DFT results

surface-hydroxylated m-HfO2(001) (7.6 OH_br/nm²), surface Hf atom (bonded to 6 O, and to O of the adsorbate; 1.1 Å below the adsorbate-free surface's top heavy atom) beside intact adsorbed HCOOH, coverage 0.95 per nm² by r²SCAN on r²SCAN+rVV10 geometries (remark: at best metastable, as a reacted form is lower) => Bader charge of Hf (ground state) 2.63 e, Bader charge of Hf (with the core hole, counting its charge) 2.79 e